{"formula": "orthorhombic Ga2Li4Zn", "sg": "Cmcm", "case": "(041) facet", "xc": "r2SCAN", "surface energy [J/m2]": 0.76}
{"formula": "hexagonal AlYZn", "sg": "P63/mmc", "case": "(10-13) facet", "xc": "r2SCAN", "surface energy [J/m2]": 1.32}
{"formula": "KIn3Cl6", "sg": "Pmc21", "case": "(210) surface", "xc": "r2SCAN+rVV10", "remark": "perhaps lowered by a distortion", "surface energy [J/m2]": 0.07}
{"formula": "InSn", "sg": "P4/mmm", "case": "(211) surface", "xc": "r2SCAN+rVV10", "remark": "perhaps lowered by a distortion", "surface energy [J/m2]": 0.39}
{"formula": "LiCa2Pd3", "sg": "R-3m", "case": "(10-11) surface", "xc": "r2SCAN", "surface energy [J/m2]": 1.01}
{"formula": "orthorhombic Ba3BiC4Cs4F3O12Se", "sg": "Pmm2", "case": "(102) facet", "xc": "r2SCAN+rVV10", "surface energy [J/m2]": 0.43}
{"formula": "monoclinic CaFeO5Sb", "sg": "C2/c", "case": "(100) facet", "xc": "r2SCAN+U", "surface energy [J/m2]": 1.22}
{"formula": "monoclinic GeS2Sr3", "sg": "C2/m", "case": "(001) facet", "xc": "r2SCAN+rVV10", "remark": "may be polar", "surface energy [J/m2]": 0.98}
{"formula": "rhombohedral LiVO3 (lithium metavanadate)", "sg": "R3c", "case": "(11-23) facet", "xc": "PBEsol", "surface energy [J/m2]": 0.65}
{"formula": "hexagonal NaS2Ta", "sg": "P-6m2", "case": "(0001) facet", "xc": "r2SCAN", "remark": "may be polar", "surface energy [J/m2]": 1.05}
{"formula": "K2WO3(TeO3)", "sg": "P213", "case": "(110) surface", "xc": "r2SCAN", "surface energy [J/m2]": 0.39}
{"formula": "rhombohedral Co4Mn", "sg": "R-3m", "case": "(01-18) facet", "xc": "r2SCAN", "surface energy [J/m2]": 2.45}
{"formula": "cubic In3S3Se", "sg": "I-43m", "case": "(100) facet", "xc": "r2SCAN", "surface energy [J/m2]": 0.23}
{"formula": "rhombohedral HgPoS2", "sg": "R-3m", "case": "(01-18) facet", "xc": "r2SCAN+rVV10", "remark": "perhaps lowered by a distortion", "surface energy [J/m2]": 0.36}
{"formula": "tetragonal ordered ReGa0.5Al0.5Si", "sg": "P4mm", "case": "(102) facet", "xc": "r2SCAN", "remark": "may be polar", "surface energy [J/m2]": 2.43}
{"formula": "TiV2Mo6", "sg": "P-31m", "case": "(11-22) surface", "xc": "r2SCAN", "surface energy [J/m2]": 3.09}
{"formula": "tetragonal ordered Zr0.25Ti0.75O2", "sg": "I-42d", "case": "(102) facet", "xc": "r2SCAN+rVV10", "surface energy [J/m2]": 1.20}
{"formula": "tetragonal Ag2GeMgTe4", "sg": "I-4", "case": "(101) facet", "xc": "r2SCAN+rVV10", "remark": "may be polar", "surface energy [J/m2]": 0.44}
{"formula": "cubic Ba2NbO6Zr", "sg": "Fm-3m", "case": "(100) facet", "xc": "r2SCAN", "surface energy [J/m2]": 1.20}
{"formula": "orthorhombic Cu2LaO4", "sg": "Cmmm", "case": "(102) facet", "xc": "r2SCAN", "surface energy [J/m2]": 0.58}
{"formula": "orthorhombic IrOsRe6", "sg": "Pmm2", "case": "(001) facet", "xc": "r2SCAN", "surface energy [J/m2]": 3.10}
{"formula": "tetragonal MnS2Zn", "sg": "I-42d", "case": "(110) facet", "xc": "r2SCAN", "surface energy [J/m2]": 0.60}
{"formula": "trigonal ordered Na0.5Li0.5Ga3SnP4", "sg": "P3m1", "case": "(11-20) facet", "xc": "r2SCAN+rVV10", "surface energy [J/m2]": 1.06}
{"formula": "ScHf4N4", "sg": "I4/m", "case": "(100) surface", "xc": "r2SCAN", "surface energy [J/m2]": 2.05}
{"formula": "cubic CuIn4Pd3", "sg": "Im-3m", "case": "(110) facet", "xc": "r2SCAN", "surface energy [J/m2]": 0.80}
{"formula": "TiTa2", "sg": "P-3m1", "case": "(10-11) surface", "xc": "r2SCAN+rVV10", "surface energy [J/m2]": 2.79}
{"formula": "orthorhombic B4CrFe", "sg": "Pmmn", "case": "(101) facet", "xc": "r2SCAN", "surface energy [J/m2]": 2.60}
{"formula": "orthorhombic AgIr3O8", "sg": "Immm", "case": "(310) facet", "xc": "r2SCAN", "surface energy [J/m2]": 1.19}
{"formula": "Li2BeSiO4", "sg": "P21/c", "case": "(010) surface", "xc": "r2SCAN", "surface energy [J/m2]": 0.72}
{"formula": "Rb2PrSbSe4", "sg": "P21/m", "case": "(101) surface", "xc": "r2SCAN+rVV10", "surface energy [J/m2]": 0.31}
{"formula": "rhombohedral CHf2N3Zr2", "sg": "R-3m", "case": "(01-15) facet", "xc": "r2SCAN", "surface energy [J/m2]": 1.93}
{"formula": "orthorhombic Ac2S2Te3", "sg": "Cmmm", "case": "(010) facet", "xc": "r2SCAN", "surface energy [J/m2]": 0.05}